DFT results

- ZnInAsTe (space group No. 24): a fit to the RPA's screening (on r2SCAN's bands) range-separation parameter of the model dielectric function 1.16 Å⁻¹
- Sc3Ni2Zn3 (space group No. 189): phonons alone in r2SCAN, at 300 K electron mean free path λ at room temperature (r2SCAN, with any SOC correction) 3.6 nm, phonon contribution to the electrical resistivity at room temperature 48.11 μΩ cm
- L11 silver antimony telluride, start: PBEsol: G₀W₀@PBEsol τe at 2 eV (G₀W₀, PBEsol starting point) 8.0 fs, electron inelastic mean free path at 2 eV (G0W0 on top of PBEsol) 6.9 nm, hole lifetime at 2 eV (G0W0 on PBEsol) 9.1 fs, hole IMFP at 2 eV from PBEsol-based G0W0 6.7 nm, electron inelastic mean free path at 5 eV (G0W0 on top of PBEsol) 1.8 nm
- TaNb4C4 (space group No. 87): r2SCAN plasma energy ħω_p (r2SCAN) 4.01 eV, r2SCAN square-wire resistivity ρ (w = 8 nm, T = 300 K) 43.9 μΩ cm, phonon contribution to the resistivity at 77 K (Ziman formula, r2SCAN meta-GGA) 3.55 μΩ cm, Drude relaxation time at room temperature (r2SCAN) 8.6 fs, temperature coefficient of resistivity (TCR) due to electron-phonon scattering at room temperature, calculated with r2SCAN 0.442 % per K, resistivity anisotropy ρ_max/ρ_min (r2SCAN) 1.27
- Zr4Ru(130) surface (space group No. 87): r2SCAN electron work function 3.63 eV
- Ho5S7 (space group No. 12): r2SCAN plasma energy (minimum over polarisation directions) 0.98 eV, principal plasma energy ratio ħω_p,mid/ħω_p,max 0.46, α_sol (flat surface) 77 %, visible light transmittance of a film 10 nm thick 87 %, −ε1/ε2 at 633 nm 0.00, R(633 nm) 14 %
- monoclinic dysprosium niobate: r2SCAN0 (remark: 4f moments left out) magnetic moment 0.00 μB per atom
- Mg2CdZnS4 (space group No. 31): r2SCAN mean atomic volume 22.5 A^3/atom